First-principles data

Crystal; Space group; System; Functional; Result
RhAg3Sn4; P2/m; -; PBEsol; "density 8.776 g/cm³; mean distance to the nearest neighbour 2.722 Å; lattice constant a 5.558 Å; lattice constant b 4.190 Å; lattice constant c 7.324 Å; β of the conventional cell 90.59 °"
LiAsF6; R-3; -1.6% biaxial strain in the (0001) plane; PBE0@PBE; calculated band gap 9.03 eV
NaBiSSe; I41md; -0.5% biaxial strain in the (110) plane; HSE06@PBE; calculated smallest direct gap 1.172 eV
AlBAs2; R3m; on the lattice of GaBAs2; LDA; lowest optical phonon at the zone centre (negative if imaginary) 87.72 cm⁻¹